DFT results

We ran GGA-PBEsol on Co in fcc Cu: grain-boundary diffusion, Σ9 (221)[1-10] symmetric tilt (remark: the same calculation in r2SCAN missed its lab check) and found that its segregation energy from its most stable site in bulk Cu (negative if bound) is -0.01 eV.